{"compound": "clean W(110) surface", "system": "surface W atom (bonded to 10 W, and to 2 C and Ru of the adsorbate; 0.1 Å above the adsorbate-free surface's top heavy atom) beside intact adsorbed Ru(EtCp)2, coverage 0.88 × 10¹⁴ cm⁻²", "method": "r2SCAN+rVV10", "remark": "partly dissociated, with a bond stretched by over 18%", "shortest W–W bond length [angstrom]": 2.75, "W-W bond length (max) [angstrom]": 3.21, "minimum W–C bond distance to the adsorbed species [angstrom]": 2.41, "max. W-C bond length (substrate-adsorbate) [angstrom]": 2.47, "W–Ru bond length to the adsorbate [angstrom]": 2.87}